Simulation summary

| crystal | case | functional | remark | result |
|---|---|---|---|---|
| reconstructed, unterminated monoclinic HfO2 (001) | recoil ejection of O from the surface, O atom 2.13 Å below the topmost atom, with 4 O-Hf bonds to the surface, recoil along the outward surface normal, 1.06 nm² cell, 0 K | PBEsol on r²SCAN geometries | not checked against measurements | energy to remove a neutral O atom to infinity without relaxation 9.89 eV |
| Si(100)-(2×1), with one H on each dimer atom, then modified (added HF: 5.1 per nm²) | recoil ejection of SiF3 from the surface, kick along the outward normal to the group SiF3 as a whole, which has 1 Si-Si bond to the surface and whose Si lies 1.48 Å below the highest atom, 1.18 nm² cell at 0 K | r²SCAN | this method missed its lab check on differences between elements' cohesive energies | rigid separation energy of neutral SiF3 from the surface (no atoms relaxed) 3.24 eV |